TiNb<sub>2</sub>SiGe<sub>5</sub> in #5 was studied in DFT (PBEsol), where its mean density of states in a window of roughly ±0.4 eV centred on E<sub>F</sub> equals 0.317 states/eV per atom, its isotropic shear modulus μ (Hill approximation) equals 120.1 GPa, its E<sub>VRH</sub> equals 285.9 GPa, its maximum zone-centre phonon frequency ω<sub>max</sub> of the modelled cell equals 345.8 cm^-1, its formation energy referenced to the C222 phases of TiNb<sub>2</sub>Ge<sub>6</sub> and TiNb<sub>2</sub>Si<sub>6</sub> equals 10.22 meV per atom and its Voigt-Reuss-Hill Poisson ratio ν<sub>VRH</sub> equals 0.190.

Within v2-sregTM, Fe3Co3Pt2Ni2 in Pm is found to have a mean density of states in a window of roughly ±0.4 eV centred on E<sub>F</sub> of 0.765 states/eV per atom, a near-E<sub>F</sub> spin polarization of -55.96 % and a maximum spin magnetic moment on a single atom of 2.842 Bohr magnetons.

Within MS1, the neutral Hf vacancy in HfTiZnGa in #119 (32 atoms per supercell) is found to have a mean density of states in a window of roughly ±0.4 eV centred on E<sub>F</sub> of 0.738 states/eV per atom.

Zn substituting for Ge (4-fold site) in Ti2IrGe2 in C2/m (1 in 12) was studied in DFT (PBEsol), where its mean density of states in a window of roughly ±0.4 eV centred on E<sub>F</sub> equals 0.663 states/eV per atom.